| Crystal | Symmetry | System | Functional | Remark | Result |
|---|---|---|---|---|---|
| methylated amorphous SiO2 (a model of SiOCH), with 2.8 Si-CH3 and 1.4 OH per nm² | - | tris(acetylacetonato)ruthenium adsorbed on a full inhibitor layer of (dimethylamino)trimethylsilane (bound by SiMe3(NMe2) + H* → SiC3H9* + C2H7N; 0.7 per nm²), 1.45 nm² cell | r2SCAN+rVV10 | not checked against measurements; crowded by its periodic images; one patch of a glass that a learned potential made; the slab may have a lower form | molecular adsorption energy (negative if bound) -1.11 eV |
| monoclinic HfO2 | P2_1/c, #14 | point defect Rh_Hf, net magnetization 0 μB (q = -3), 1 μB (q = -4), metastable geometry for q = -3 | DD-r2SCAN | one charge is never the lowest (negative U) | mass-weighted displacement ΔQ between the charge states (-3/-4) 3.67 amu^½ Å; largest displacement of an atom between the charge states (-3/-4) 0.48 Å |
| amorphous InGaZnO4 (cooled at 270 K/ps) | - | O atom (bonded to 1 In, 1 Ga and 1 Zn; 3.76 Å from the defect) at an O vacancy (charge +2; the missing O was bonded to 1 In and 2 Zn; nearest metals Zn at 2.6 Å, Zn at 2.7 Å, In at 3.1 Å, Zn at 3.5 Å and Ga at 3.6 Å) | LAK on r2SCAN geometries | such values missed their lab check; a learned potential made the glass; includes a lasting rearrangement of the glass | quadrupole coupling C_Q of ¹⁷O 3.42 MHz |
| atomic N on NH-precovered Mo(110) (12.5 NH/nm²) | - | 1.12 nm² surface supercell | rev-vdW-DF2 | - | net Bader charge on the adsorbate -1.43 e; work function change on adsorption -0.01 eV; highest harmonic wavenumber of the adsorbate 725 cm-1 |
| bare (0001) face of ruthenium | - | inhibitor layer of methanethiol (bound by MeSH → CH3S* + ½ H2), 1.57 nm² surface unit cell | r2SCAN+rVV10 | this method missed its lab check on layers' densities and losses | reaction energy per added molecule (from 0 to 0.6 per nm²) -2.59 eV; reaction energy per added molecule (from 0.6 to 1.3 per nm²) -2.50 eV; reaction energy per added molecule (from 1.3 to 2.5 per nm²) -2.39 eV; reaction energy per added molecule (from 2.5 to 3.2 per nm²) -2.23 eV; reaction energy per added molecule (from 3.2 to 4.4 per nm²) -2.18 eV; reaction energy per added molecule (from 4.4 to 5.1 per nm²) -1.67 eV |
| clean Si(100)-p(2×2) surface with asymmetric dimers | - | surface Si atom (bonded to 3 Si, and to Ti of the adsorbate; 0.1 Å below the adsorbate-free surface's top heavy atom; one of 2 alike) beside intact adsorbed Ti(OMe)4, surface coverage 0.85 nm⁻² | r2SCAN+rVV10 | - | shortest bond length Si-Si 2.35 Å; longest bond length Si-Si 2.38 Å; bond length Si-Ti (to the adsorbate) 3.08 Å |
| gaseous CoF⁻ | - | quartet, anion of: cobalt monofluoride | ωB97X-D3(BJ) | - | Co-F distance 1.849 Å |